Computed values

elementary step *N2H4 → 2 *NH2 on Mo(110) in the presence of 4.5 preadsorbed N(CH3)2 species per nm², in-plane cell area 1.12 nm² by harmonic transition-state theory on RPBE//rev-vdW-DF2 (remark: the layer rearranges into a higher form than its reference, and a lower one may exist; the barrier may be too high, as the path starts above the reactants' lowest state) => log10 of the site-normalized backward rate constant in s⁻¹ at unit coverages, 300 °C -17.6
the reaction O3* → O2* + O* on Rh(111) precovered with 9.9 CO per nm², 1.01 nm² cell by harmonic transition-state theory on optB88-vdW//rev-vdW-DF2 (remark: the same calculation in rev-vdW-DF2 missed its lab check on clean surfaces' barriers) => log10 of the site-normalized backward rate constant in s⁻¹ at unit coverages, 300 °C -3.3, log10 of the reactive sticking coefficient at 300 °C, neglecting site blocking by the layer 0.0
O3* → O2* + O* on Ru(10-15) with 8.9 × 10¹⁴ O atoms/cm² present beforehand, in-plane cell area 1.35 nm² by harmonic transition-state theory on r2SCAN+rVV10//rev-vdW-DF2 (remark: the same calculation in rev-vdW-DF2 missed its lab check on clean surfaces' barriers; the layer rearranges into a higher form than its reference, and a lower one may exist; the search may have missed a lower arrangement of the layer; the barrier may be far too high, as the top wasn't joined to the reactant; no saddle, as the path falls straight to the products) => log10 of the site-normalized backward rate constant in s⁻¹ at unit coverages, 300 °C -13.8
reaction Ir(cod)(Cp)* + O* → Ir(cyclo[CCHCHCHCH])(cod)* + OH* on Ir(111), cod: 1,5-cyclooctadiene by harmonic transition-state theory on optB88-vdW//rev-vdW-DF2 (remark: the same calculation in rev-vdW-DF2 missed its lab check on barriers; an adsorbate's ring lies on the surface, and has nearly left its metal; a lower path, on which other bonds change too, may exist; only an estimate, as no saddle converged) => log10 of the site-normalized backward rate constant in s⁻¹ at unit coverages, 300 °C -12.5
the reaction Al(CH3CH(CH2)CH3)2(iPr-amd)* → Al(CH3CH(CH2)CH3)2* + iPr-amd* on Al-terminated Ni2Al3(10-11), iPr-amd: N,N'-diisopropylacetamidinate by harmonic transition-state theory on RPBE//rev-vdW-DF2 (remark: the barrier may be far too high, as the path may not begin at the reactant's lowest pose) => log10 of the site-normalized backward rate constant in s⁻¹ at unit coverages, 300 °C -3.2, log₁₀ of the surface reaction probability per collision from the gas phase at 300 °C -19.4
surface reaction SiHCl3* → SiHCl2* + Cl* over Si-terminated Mo3Si(110) with a preadsorbed Cl density of 8.9 per nm², in-plane cell area 1.35 nm² by harmonic transition-state theory on optB88-vdW//rev-vdW-DF2 (remark: the same calculation in rev-vdW-DF2 missed its lab check on clean surfaces' barriers; the layer rearranges into a higher form than its reference, and a lower one may exist; the saddle has no imaginary mode on a rigid slab; the surface itself rearranges; DFT didn't follow the whole path; the saddle is mainly another motion than the bond's breaking) => log10 of the site-normalized backward rate constant in s⁻¹ at unit coverages, 300 °C 2.7